Simulation summary

* intermetallic Na₂AgBi (space group Cmcm, #63): r²SCAN with spin-orbit coupling signed inversion gap at the r2SCAN level (positive if normal, negative if inverted) 0.74 eV
* YCI (space group C2/m, #12): r²SCAN with spin-orbit coupling signed inversion gap at the r2SCAN level (positive if normal, negative if inverted) 1.69 eV
* intermetallic K₂AgBi (space group Cmcm, #63): r²SCAN with spin-orbit coupling signed inversion gap at the r2SCAN level (positive if normal, negative if inverted) 1.24 eV
* mercury zinc telluride (HgZnTe₂) (space group I4̄2d, #122): r²SCAN with spin-orbit coupling signed inversion gap at the r2SCAN level (positive if normal, negative if inverted) 0.37 eV
* mercury lead phosphide (HgPb₂P₂) (space group P3̄m1, #164): r²SCAN with spin-orbit coupling signed inversion gap at the r2SCAN level (positive if normal, negative if inverted) 1.22 eV
* Li₂PdAt₆ (space group P3̄1m, #162): r²SCAN with spin-orbit coupling signed inversion gap at the r2SCAN level (positive if normal, negative if inverted) -0.45 eV
* PbAsTe (space group P3̄m1, #164): r²SCAN with spin-orbit coupling signed inversion gap at the r2SCAN level (positive if normal, negative if inverted) -1.62 eV
* potassium silver phosphide (KAg₂P) (space group P4/nmm, #129): r²SCAN with spin-orbit coupling signed inversion gap at the r2SCAN level (positive if normal, negative if inverted) 0.86 eV